DFT results

Formula  Functional  Remark  Result
orthorhombic Ag2GeS3(100)/cubic ScAuSn(110) junction  r²SCAN+rVV10  -  separation work 1.52 J/m2; shortest interfacial contact distance 2.43 Å; interface dipole potential 1.04 eV
InAlP2(110)/PtSi interface  r2SCAN meta-GGA  -  energy per unit interface area 0.80 J/m2
P-4m2 AlInAs2(100) [zincblende (110)] on P-421m BaS3(001)  r²SCAN+rVV10  -  separation work 0.85 J/m2; shortest interfacial contact distance 2.19 Å; interface dipole potential 0.32 eV
rhombohedral Bi2Te3(0001)/orthorhombic perovskite BaTiO3(010) junction  r²SCAN+rVV10  -  separation work 0.33 J/m2; shortest interfacial contact distance 3.21 Å; interface dipole potential 0.19 eV
largely disordered NiTi electrode on a-HfSiO4  r2SCAN meta-GGA  a learned potential made the glass; this method failed its lab check  eWF 4.011 eV
film of monoclinic Nb2O5(111) on rhombohedral BaNiF6(10-10)  r²SCAN+rVV10 with HSE06 band edges  -  VBO (Nb2O5 − BaNiF6) 2.49 eV; CBO (Nb2O5 − BaNiF6) 2.61 eV
Ge(001)/PdBi2 interface  r²SCAN with HSE06 band edges  this method failed its lab check  E_c − E_F at the interface 0.62 eV; E_F − E_v at the interface 0.04 eV
hexagonal Ti2AlC(0001)/orthorhombic MoO3(100) junction  r²SCAN+rVV10  this method failed a lab check: work of separation  separation work 4.98 J/m2
cubic Ir(110) on top of cubic La2Hf2O7(110)  r²SCAN+rVV10 with HSE06 band edges  this method failed a lab check: a barrier's change between two metals on one substrate  E_c − E_F at the interface 2.59 eV; E_F − E_v at the interface 3.32 eV
SrGeO3/SrTiO3 on SrTiO3(001)  a dielectric-dependent hybrid with spin–orbit coupling  -  VBO (SrGeO3 − SrTiO3) -0.143 eV; calculated E_g(SrGeO3) 2.206 eV; calculated E_g(SrTiO3) 3.447 eV
orthorhombic RuSb2(010)/tetragonal GeO2(110) junction  r²SCAN+rVV10  -  separation work 0.59 J/m2; shortest interfacial contact distance 2.09 Å; interface dipole potential -0.67 eV
α-Ta(100)/orthorhombic Ag3Sn(001) junction  r²SCAN+rVV10  -  separation work 3.02 J/m2; shortest interfacial contact distance 2.78 Å; work function of Ta minus that of Ag3Sn -0.45 eV